1. Sr3MoN4 (space group Pbca): DFT-r2SCAN ⟨V$_{Bader}$⟩(Sr) 18.7 Å^3, ⟨V$_{Bader}$⟩(Mo) 11.9 Å^3, ⟨V$_{Bader}$⟩(N) 19.9 Å^3
2. MgZn2-type KAg$_{2}$: DFT-r2SCAN energy width ΔE of the hyperbolic window 0.00 eV, average interband dielectric loss factor ε″ over the 800–2500 nm band 16
3. cubic Sr$_{3}$SnN (space group Pm$\bar{3}$m), 119Sn Mössbauer effect: r²SCAN+rVV10 Sn Mössbauer isomer shift with respect to CaSnO$_{3}$ or SnO$_{2}$ 1.94 mm/s, Mössbauer quadrupole splitting of tin 0.00 mm/s
4. WPt5Zn4 (space group P4/mmm): DFT-r2SCAN W 5d electron count per atom (filled states) 4.9, centre of gravity of the occupied W 5d states with respect to the Fermi energy -3.30 eV, Pt 5d electron count per atom (filled states) 9.2, centre of gravity of the occupied Pt 5d states with respect to the Fermi energy -3.72 eV, Zn 3d electron count per atom (filled states) 10, centre of gravity of the occupied Zn 3d states with respect to the Fermi energy -7.48 eV
5. monoclinic C$_{10}$H$_{15}$Br$_{2}$Cl$_{3}$O (space group P2$_{1}$): r²SCAN+rVV10 CBM effective mass 5.10 m_e
6. tetragonal RhPt$_{4}$Cu$_{3}$ (space group I4/mmm): DFT-r2SCAN formation energy -0.13 eV per atom
7. triclinic barium pyroborate (space group P$\bar{1}$): DFT-r2SCAN C$_{45}$ 6.4 GPa, C$_{46}$ 6.1 GPa, C$_{56}$ 4.4 GPa
8. orthorhombic LaMnGaO$_{5}$ (space group Pbam): r²SCAN+U CBM effective mass 3.70 m_e
9. orthorhombic ZrTiAl (space group Cmcm): DFT-r2SCAN cell volume per atom 18.6 Å³ per atom
10. hexagonal TaIrGa (space group P$\bar{6}$m2): DFT-r2SCAN Fermi-level density of states g(E$_{F}$) in the presence of SOC 0.36 per eV per atom
11. cubic HfMn (space group Pm$\bar{3}$m): DFT-r2SCAN ⟨V$_{Bader}$⟩(Hf) 16.9 Å^3, ⟨V$_{Bader}$⟩(Mn) 18.8 Å^3
12. tetragonal Cs$_{2}$CuCdCl$_{6}$ (space group I4/mmm): r²SCAN+rVV10 electron density-of-states effective mass 7.0 m_e, conduction-band effective DOS at room temperature 4.6e+20 cm⁻³, separation between the lowest conduction band and the next one of the same spin 2.46 eV, hole eff. mass 1.1 m_e, effective hole mass for density of states calculations 1.3 m_e, valence-band effective DOS at room temperature 3.9e+19 cm⁻³
13. tetragonal CoRu$_{2}$Al$_{3}$ (space group P4/mmm): DFT-r2SCAN mean Co spin moment together with the spin it induces in its surroundings 0.54 μB
14. hexagonal Zr$_{3}$Ir$_{2}$AuAl$_{3}$ (space group P$\bar{6}$2m): DFT-r2SCAN Fermi-level density of states g(E$_{F}$) in the presence of SOC 0.28 per eV per atom
15. BaCrSn2F8 (space group P-1): r²SCAN+U+rVV10 b-axis hole effective mass 2.8 m_e, valence-band hole effective mass at an angle of 17° to c 43 m_e
16. tetragonal V$_{2}$CrFe (space group P4/mmm): DFT-r2SCAN magnetic moment 0.13 Bohr magnetons per atom